{"formula": "triclinic In2CaSr2As4", "sg": "#2", "case": "neutral calcium monovacancy, 36 atoms per supercell, pure elements as reference", "xc": "AM05", "remark": "doubtful: it includes the strain energy of another functional's geometry", "E_f [eV]": 3.07}